Calculated properties

Compound, Space group, Method, Calculated band gap [eV]
Lu₂Sc₂Cu₄O₄SeS₃, I4mm, hybrid DFT (HSE06), 2.52